We ran ωB97X-D3(BJ) on the gas-phase ligand-exchange reaction ScCl3 + SiF4 → ScCl2F + SiClF3 and found that its length of the new scandium–fluorine bond in the first reaction product is 1.82 Å, its Mayer bond order of the new Sc-F bond in the first product is 0.96, its q_Sc (Hirshfeld, product 1) is 0.80 e, its length of the newly formed Si–Cl bond in the second product is 2.00 Å, its Mayer bond order of the new Si-Cl bond in the second product is 1.28 and its Hirshfeld atomic charge of Si in the second reaction product is 0.59 e. When Zn on Al's site next to Zn on Al's site in wurtzite AlN (space group P63mc) (charge +1, spin 3/2, about Cs symmetry, nucleus: Al with 4 N at 1.88 to 1.89 Å, 3.73 Å from the atom with the most spin, mean of 2 alike) is calculated with r2SCAN on HSE06 geometries, the ²⁷Al quadrupolar coupling constant is -2.15 MHz and the net unpaired spin inside the atomic Voronoi polyhedron is 0.002 electrons. When monolayer GaInSe3 in the α-In2Se3 structure with atomic sequence Se–Ga–Se–In–Se from bottom to top (relaxation started from the polar configuration with the tetrahedral metal site below the octahedral one) is calculated with DFT (LDA) (remark: not checked against measurements), the E_VBM − E_vac (top side) is -6.291 eV and the energy of the conduction band bottom with the top-side vacuum level set to zero is -5.910 eV. We ran harmonic transition-state theory on rev-vdW-DF2 on the conversion of adsorbed CH3OH to adsorbed CH3O plus adsorbed hydrogen on Ru(10-15) covered beforehand by 0.6 p-cymene per nm² (1.69 nm² cell, cymene: p-cymene) (remark: this method missed its lab check on clean surfaces' barriers; the search may have missed a lower arrangement of the layer) and found that its decadic logarithm of the forward rate coefficient in s⁻¹ at 200 °C is 9.5, its decadic logarithm of the forward rate coefficient in s⁻¹ at 300 °C is 10.2, its decadic logarithm of the forward rate coefficient in s⁻¹ at 400 °C is 10.7 and its lg(k_rev/s⁻¹) at 300 °C, site-normalised, unit coverages is 0.4. We ran optB88-vdW//rev-vdW-DF2 on the reaction Cu(P(CH3)3)(acac)* → Cu(CH3C(O)CHC(CH2)O)(P(CH3)3)* + H* on Al-terminated θ-CuAl2(001) precovered with 2.7 CH3CH(CH2)CH3 per nm² (1.83 nm² cell, acac: acetylacetonate) (remark: the same calculation in rev-vdW-DF2 missed its lab check on clean surfaces' barriers; the surface itself rearranges; the layer rearranges into a higher form than its reference, and a lower one may exist; the search may have missed a lower arrangement of the layer) and found that its transition-state energy relative to the gas-phase reactant is -2.31 eV and its difference in gas-referenced transition-state energy between the covered and clean surfaces (covered − clean) is -0.12 eV. When Sb on La's site in hexagonal La2O3 (space group P-3m1) (net spin 0 μB at charge +2 and 1 μB at charge +1, in a metastable form at charge +1) is calculated with DD-r2SCAN (remark: one charge is never the lowest (negative U); the host also self-traps holes; such values missed their lab check), the E_em for hole capture at q = +1 (vertical, if radiative) is 1.20 eV and the vertical photoionisation energy for hole release from charge state +2 is 5.58 eV. We ran r2SCAN+rVV10 on one H2 molecule in In2O3 in non-crystalline form (at one cell's bottleneck, in a ring of 4 In and 4 O atoms, centred 1.74 Å from the nearest atom of the undisturbed glass, closest contact H to O 1.67 Å, at the transition state) (remark: a learned potential made the glass; bonds of the glass change; for the intact gas, which may also react with the glass) and found that its ω_harm of the guest (highest mode, fixed host) is 3760 cm⁻¹, its 2nd highest harmonic frequency of the guest (host atoms fixed) is 1010 cm⁻¹, its 3rd highest guest harmonic frequency in the frozen-host approximation is 880 cm⁻¹, its 4th highest harmonic normal-mode frequency of the gas species with the glass network fixed is 790 cm⁻¹ and its 5th highest harmonic normal-mode frequency of the gas species with the glass network fixed is 490 cm⁻¹. We ran r2SCAN+rVV10 on a surface Hf atom (bonded to 3 O and 3 F, and to N of the adsorbate; 2.7 Å below the adsorbate-free surface's top heavy atom) beside intact adsorbed NH3 on am-HfO2 with a surface F concentration of 6.7 at./nm² (at a coverage of 0.84/nm²) (remark: one small patch, and a learned potential made the glass; the surface is metastable, as it has a lower form; a bond of the surface opens) and found that its length of the shortest hafnium–oxygen bond is 1.97 Å, its longest Hf-O bond distance is 2.04 Å, its length of the shortest hafnium–fluorine bond is 2.22 Å, its longest Hf-F bond distance is 2.26 Å and its distance from surface Hf to the bonded N atom of the adsorbate is 2.33 Å. When the reaction Ru(Me-amd)2(CO)2* → Ru(CH3NC(CH3)NCH2)(Me-amd)(CO)2* + H* on Al-terminated RuAl(100) precovered with 2.5 CH3 per nm² (1.61 nm² cell, Me-amd: N,N'-dimethylacetamidinate) is calculated with r2SCAN+rVV10//rev-vdW-DF2 (remark: the same calculation in rev-vdW-DF2 missed its lab check on clean surfaces' barriers; the barrier may be far too high, as the path may not begin at the reactant's lowest pose), the reaction barrier measured from the adsorbed reactant is 1.75 eV. We ran ωB97M-V//ωB97X-D3(BJ) on the gas-phase dissociation MgCp(SiH3) → Mg(SiH3) + Cp (remark: not checked against measurements) and found that its BDE at 0 K is 3.67 eV. We ran r2SCAN with half a core hole on the mean spectrum of 8 random O atoms in amorphous Ga-Zn mixed oxide with a molar Ga-to-Zn ratio of 2:1 (quenched, defect-free, sample ID 1, 1 eV broadening applied, energy calibrant: measured ZnO peak) (remark: not checked against measurements; a learned potential made the glass) and found that its O K-edge XAS cross section at the maximum of the sole peak is 1.13 Mb. We ran DFT-PBEsol on the band of the antisymmetric Si-O stretch of OH bonded to Si (mixed with the bend of OH bonded to Si; Si-O stretch of OH bonded to Si; one mode per cell) on OH-terminated amorphous SiO2 (4.1 OH nm⁻²) (supercell cross-section 1.5 nm²) (remark: not checked against measurements; one small patch, and a learned potential made the glass) and found that its infrared band strength per cell for out-of-plane polarisation is 0.0 km/mol. We ran DD-r2SCAN on Al on Ge's site next to interstitial F in diamond-cubic Ge (space group Fd-3m) (in its lowest form at each charge) and found that its relaxation volume in charge state -2 with the Fermi level at the valence band maximum is 11.1 Å^3, its relaxation volume ΔV_rel of the -2 charge state, Fermi energy at the conduction band edge is -4.4 Å^3, its strain derivative of the defect formation energy, dE_f/dε, for biaxial tension in the (001) plane, q = -2, E_F at the VBM is -67 meV/%, its rate of change of the formation energy with uniaxial-stress tensile strain along [110], q = -2, Fermi energy at the valence band edge, lowest value over orientations is -53 meV/% and its max ∂E_form/∂ε for [110] uniaxial stress, tension positive, maximum taken over orientations, charge state q = -2, ε_F = VBM is -12 meV/%. We ran rev-vdW-DF2 with spin-orbit coupling on AbbA–CaaC–AbbA–BaaB-stacked 4L GaS (stacking listed bottom to top, anions in uppercase) (remark: not checked against measurements) and found that its proportion of the conduction-band-edge state localised in layer 1 from the bottom is 20 %, its proportion of the conduction-band-edge state localised in layer 2 from the bottom is 32 %, its proportion of the conduction-band-edge state localised in layer 3 from the bottom is 30 % and its proportion of the conduction-band-edge state localised in layer 4 from the bottom is 18 %. We ran r2SCAN+rVV10 on rev-vdW-DF2 geometries on an ordered monolayer of the sulfonic acid C18H38O3S (R-SO3H → RSO3* + H*, R = octadecyl, H* on a surface anion) on bare m-ZrO2(001) surface (remark: not checked against measurements; the surface may rebuild to a lower form; a small difference, which magnifies errors; at one density or more, includes a rearrangement of the surface) and found that its differential reaction energy per molecule from 2.48 to 3.73 molecules/nm² (negative = favorable) is -4.7 eV. We ran HSE06 on r2SCAN+rVV10 geometries on AlN:Mg,Zr (8.33 and 8.33 cat%, respectively), layered hexagonal structure with the layers fixed flat (on a wurtzite-phase (0001) template at 0% epitaxial strain, single quasirandom Al40Mg4Zr4N48 supercell) (remark: this method missed its lab check) and found that its calculated energy gap (counting any defect levels) is 2.73 eV. We ran DFT-r2SCAN on Y on the Zr site paired with an O vacancy defect in zircon-type ZrSiO4 (q = +1) (remark: such values missed their lab check, which had only other elements) and found that its initial-state Zr 3d core-level binding energy shift relative to the pristine crystal for an atom 3.0 Å from the defect center is 0.47 eV. We ran DFT-PBEsol on the band of the antisymmetric Si-C stretch of C bonded to four Si (mixed with the bend of SiH bonded to C and two Si; skeletal bend at C bonded to four Si; one mode per cell) at the reacting site after the step SiH2Cl2(g) → SiHCl2* + H* (at the two atoms of one dimer (bare Si and bare C)) on clean 2×1-reconstructed Si(001) surface (supercell cross-section 2.4 nm²) (remark: not checked against measurements; the product may have lower forms; less sure, as it couples to atoms that were held; rough, from few k-points) and found that its integrated IR absorption intensity per cell, summed over both in-plane polarisations is 1000 km/mol. When silicon on the hafnium site near the interface of a-HfO2 on a-InGaZn4O7 (a-HfO2 side, 2.5 Å from interface 1, site with 7 O nearest neighbors) is calculated with TASK (remark: one site in one model; includes a wider rearrangement of the stack; involves a charge at which the stack's own anions bond to each other; not converged with the cell's size; the same calculation in HSE06 missed its lab check), the Fermi level above the amorphous InGaZn4O7 VBM at which charge states +2 and 0 have equal formation energy is 0.49 eV. We ran RPBE//r2SCAN+rVV10 on the etch step *AlF2 + HF(g) → *AlF2-F + H (on 1 O), where F is shared with Al (HF splitting its H-F bond; once the site has reacted with 2 HF) on adsorbate-free amorphous Al2O3 (at a site with one Al that starts bonded to F at 1.67, F at 1.75, O at 1.87, O at 1.89 and O at 1.94 Å, 1.11 nm² cell) (remark: not checked against measurements; one patch of a glass that a learned potential made; other bonds change too) and found that its reaction energy of the same dissociation, from separated reactants to the lowest product found (bonding may differ from the equation) is -1.52 eV. We ran DFT-r2SCAN on Zn on In's site with added H near the interface of amorphous HfO2 on amorphous In2O3 (3.1 Å into the amorphous In2O3 from interface 1) (remark: one site in one model; its depth differs with its charge; not checked against measurements) and found that its dissociation energy for release of a free H atom, E_F = E_CBM of a-In2O3 is 4.59 eV. When a single niobium adatom on a bare TaC(100) surface is calculated with transition-state theory on RPBE with r2SCAN+rVV10's prefactor (remark: the same calculation in r2SCAN+rVV10 missed its lab check on barriers), the site-to-site jump frequency per path along the easiest direction at 25 °C is 4e+08 s⁻¹, the site-to-site jump frequency per path along the easiest direction at 100 °C is 2.1e+09 s⁻¹, the site-to-site jump frequency per path along the easiest direction at 250 °C is 1.4e+10 s⁻¹ and the site-to-site jump frequency per path along the easiest direction at 400 °C is 4.2e+10 s⁻¹. We ran DFT-r2SCAN on an O atom (bonded to 3 In and 1 Zn; 3.36 Å from the defect) at an O vacancy (charge 0; the missing O was bonded to 2 In and 2 Zn; nearest metals In at 1.3 Å, Zn at 2.1 Å, In at 2.4 Å, Zn at 3.1 Å and Zn at 3.1 Å) in In-Ga-Zn oxide (amorphous, 2:1:3 metal atomic ratio) (remark: such values missed their lab check; a learned potential made the glass) and found that its ¹⁷O quadrupolar coupling constant C_Q is 2.33 MHz and its quadrupolar asymmetry parameter η_Q is 0.82. We ran HSE06 on r2SCAN geometries on an In atom (bonded to 6 O; 2.64 Å from the defect) at interstitial H (charge +1; as a hydroxyl; nearest metals Zn at 2.4 Å, In at 2.5 Å, In at 2.6 Å, In at 2.7 Å and Zn at 2.8 Å) in amorphous In-Zn oxide (In:Zn = 2:1) (remark: such values missed their lab check, which had only other elements; a learned potential made the glass) and found that its ¹¹⁵In NMR quadrupolar coupling parameter C_Q is -302 MHz. We ran r2SCAN molecular dynamics on a recoiling In atom in InGaAs2 (CuAu-ordered zinc blende structure, bonded to 4 As, 144-atom cell at 0 K, kicked about 3° off [-1-1-1], 67° from pointing at a bonded neighbour, on a line that passes 2.1 Å from the As atom 4.3 Å ahead, one trajectory after a recoil of 9.09 eV) (remark: may be off, as a trajectory didn't conserve energy well) and found that its excess potential energy over the defect-free crystal at t = 840.73 fs is 5.89 eV. When an O atom (bonded to 1 In and 3 Zn; 3.74 Å from the defect) at interstitial H (charge +1; as a hydroxyl; nearest metals Zn at 2.4 Å, Zn at 2.4 Å, Zn at 2.5 Å, In at 2.7 Å and Zn at 2.7 Å) in amorphous In-Zn mixed oxide with a molar In-to-Zn ratio of 1:5 is calculated with HSE06 on r2SCAN geometries (remark: such values missed their lab check; a learned potential made the glass), the ¹⁷O quadrupolar coupling constant C_Q is -2.57 MHz. When S on the O site in ZrHfO4 (space group Pc) (polar orthorhombic phase, Hf and Zr in alternate (001) planes, charge +3, spin 1/2, on the O site with 2 Hf and 1 Zr at a mean 2.11 Å, about C1 symmetry, nucleus: O with 2 Hf at 2.01 to 2.14 Å and 2 Zr at 2.23 to 2.33 Å, 4.15 Å from the atom with the most spin) is calculated with DFT-HSE06 (remark: this charge is never the stable one), the isotropic ¹⁷O hyperfine constant A_iso is -4.30 MHz, the anisotropic ¹⁷O hyperfine coupling constant b (A∥ = a + 2b) is -2.94 MHz, the C_Q(¹⁷O) is -1.49 MHz, the electric field gradient asymmetry parameter is 0.13, the net unpaired spin inside the atomic Voronoi polyhedron is 0.017 electrons and the N_s↑ − N_s↓ in the atom's PAW sphere is 0.001 electrons. When oxidation by aqueous HO2⁻ of the Si–H bond in silicon modeled as a SiH(SiH3)2–H cluster (4 additional explicit water molecules, 1 M etchant, stepwise oxidation) is calculated with ωB97M-V/C-PCM//B3LYP-D4 (remark: this method missed its lab check), the complexation free energy at 25 °C (reactant complex minus separated reactants) is 23.9 kJ mol⁻¹, the free energy of the Si–O bond-forming transition state TS1 relative to the isolated reactants at 25 °C is 26.2 kJ mol⁻¹, the ΔG_IM relative to the sum of the isolated reactants (adduct intermediate, T = 25 °C) is 15.4 kJ mol⁻¹, the TS2 free energy at 25 °C referenced to infinitely separated reactants (H-O bond making, Si-H and O-O bond breaking) is 76.6 kJ mol⁻¹ and the free energy of the product complex with respect to the isolated reactants at 25 °C is -413.1 kJ mol⁻¹. We ran RPBE//rev-vdW-DF2 on Si(CH3)3(OC(CH3)(CHC(CH3)(O)))* → acac* + Si(CH3)3* on Pt(111) (acac: acetylacetonate) and found that its transition-state energy relative to the gas-phase reactant is 2.14 eV. We ran HSE06 on r2SCAN geometries on ZnSe (space group F-43m) ([110] tensile deformation with full transverse and shear relaxation) (remark: the same calculation in r2SCAN missed its lab check) and found that its ideal strength in tension, estimated at the strain where the r2SCAN stress peaks is 9.99 GPa. When the reaction IrF* → Ir* + F* on Ir(100) is calculated with rev-vdW-DF2 (remark: this method puts whole depositions too far uphill), the reaction energy at infinite separation of the adsorbed species is 1.03 eV. We ran rev-vdW-DF2 on Mo((CH3)3CN)2(N(CH3)2)2* → Mo(CH3C(CH2)(CH3)N)((CH3)3CN)(N(CH3)2)2* + H* on Mo(110) at an Al precoverage of 14.3 nm⁻² (cell cross-section 1.75 nm^2) (remark: this method missed its lab check on clean surfaces' barriers) and found that its reaction barrier measured from the adsorbed reactant is 1.20 eV, its transition-state energy relative to the gas-phase reactant is -0.87 eV and its difference in gas-referenced transition-state energy between the covered and clean surfaces (covered − clean) is 3.05 eV.